Simulation summary

InSb0.111P0.889 (F-43m, #216), random solid solution by r2SCAN+rVV10 -> mean nearest-neighbor In–P bond distance 2.56 angstrom, mean nearest-neighbor In–Sb bond distance 2.76 angstrom
SnZnNd (P6_3/mmc, #194), (0001) surface plane, top layer half a plane of Nd, then Sn by r²SCAN -> electron work function 1.96 eV